DFT (r2SCAN) predicts that Eu2(CN2)F2 (P-3m1) has a volume of 16.5 Å³ per atom.

r²SCAN+rVV10 gives Sr9Sb2Se6 (P-31m) a volume of 34.6 Å³ per atom.

PBEsol gives BN: monolayer hexagonal BN with 3 C added and 2 N removed, structure 8a206b an energy from the start of 0.59 eV.

DFT (r2SCAN) predicts that Mg2BaI6 (P-31m) has an electronic permittivity by r2SCAN of 3.61.